formula & space group & case & theory & D(E) averaged from about 0.4 eV below to about 0.4 eV above E$_{F}$ [states/eV per atom] \\
\hline
Nb$_{11}$Mo & No. 12 & neutral Nb vacancy (site 2 of 5), 36-atom cell & r2SCAN & 1.260 \\